Simulation summary

According to DFT-PBEsol, neutral Heᵢ in ordered CdSnAs₀.₅Sb₁.₅ (space group C2) (32 atoms per supercell, pure elements as reference) has a defect formation enthalpy ΔHf of 0.4 eV.
According to rev-vdW-DF2, neutral V_Cu (next to 4 Cu and 8 Ti) in Cu₄AgTi₃ (space group Pmm2) (32 atoms per supercell, pure elements as reference) (remark: doubtful: it includes the strain energy of another functional's geometry) has a defect formation enthalpy ΔHf of 1.5 eV.
According to DFT-HSE06, neutral Hᵢ in Chevrel-phase Mo₆KS₈ (30 atoms per supercell, pure elements as reference) (remark: doubtful: it includes the strain energy of another functional's geometry) has a defect formation enthalpy ΔHf of -0.1 eV.
At the BLYP level, a neutral Al vacancy (site 3 of 3) in GaAl5PAs5 (space group R3) (24-atom cell, from the pure elements) (remark: doubtful: it includes the strain energy of another functional's geometry) shows a defect formation enthalpy ΔHf of 3.9 eV.
According to DFT-HSE06, a neutral Sb-on-Ge antisite in Au4GeSb3 (space group Pm-3m) (32-atom cell, from the pure elements) (remark: doubtful: it includes the strain energy of another functional's geometry) has a defect formation enthalpy ΔHf of -0.5 eV.
According to r²SCAN+D3(BJ), a neutral S-on-Pt antisite (next to 4 Se and 2 Te) in Pt4SSe5Te2 (space group Pm) (24-atom cell, from the pure elements) has a defect formation enthalpy ΔHf of 2.2 eV.
At the DFT-r2SCAN level, a neutral Al vacancy (site 1 of 4) in ScInAl2N4 (space group P3m1) (48-atom cell, from the pure elements) (remark: doubtful: the cell, or its vacuum, may be too small for this result) shows a defect formation enthalpy ΔHf of 8.4 eV.
According to optB88-vdW, neutral Bᵢ in W₂La₃N₆ (space group I4/mmm) (33 atoms per supercell, pure elements as reference) (remark: doubtful: it includes the strain energy of another functional's geometry) has a defect formation enthalpy ΔHf of 1.5 eV.
According to DFT-HSE06, neutral Mg_Pt in InPtMg₂Sr (space group I4mm) (25 atoms per supercell, pure elements as reference) (remark: doubtful: it includes the strain energy of another functional's geometry) has a defect formation enthalpy ΔHf of 2.5 eV.
At the mBEEF level, neutral V_Ti in Al₃Ru₄Ti (space group I4/mmm) (32 atoms per supercell, pure elements as reference) (remark: doubtful: it includes the strain energy of another functional's geometry) shows a defect formation enthalpy ΔHf of 5.8 eV.
According to DFT-r2SCAN, a neutral O vacancy (next to 2 Pd) in Ra2PdO3 (space group Immm) (30-atom cell, from the pure elements) has a defect formation enthalpy ΔHf of 3.2 eV.
According to DFT-r2SCAN, neutral Oᵢ in Pt₂TaS₃Se₃ (space group P3m1) (36 atoms per supercell, pure elements as reference) (remark: doubtful: it includes the strain energy of another functional's geometry) has a defect formation enthalpy ΔHf of -0.8 eV.